First-principles data

1. PtNi3Cu2Al4 (P3m1): DFT (PBEsol) density of states within about 0.4 eV of the Fermi level 0.487 states/eV per atom
2. Hf₃Zr₃CN₃ (P1): HSE06 hybrid DFT density of states within about 0.4 eV of the Fermi level 0.396 states/eV per atom